- ThPdSi (P6_3mc), (10-13) facet: DFT (r2SCAN) surface energy per unit area 1.51 J/m^2
- InGe2SbTe5 (P3m1): r²SCAN+rVV10 magnetic moment 0.00 μ_B/atom
- Al2GeS (I-42d): DFT (r2SCAN) formation energy -0.51 eV atom⁻¹
- Rb4In2S5 (P-1): hybrid DFT (HSE06) theoretical direct band gap 3.15 eV